First-principles data

We ran r2SCAN on an O atom (bonded to 2 In and 2 Ga; 3.27 Å from the defect) at an O vacancy (charge 0; the missing O was bonded to 1 In, 1 Ga and 2 Zn; nearest metals Ga at 1.5 Å, Zn at 1.7 Å, In at 2.3 Å, Zn at 2.6 Å and Zn at 3.3 Å) in InGaZnO₄ in the amorphous state (remark: such values missed their lab check; a learned potential made the glass) and found that its ¹⁷O QCC (C_Q) is 3.50 MHz and its asymmetry parameter η of the electric field gradient tensor is 0.08.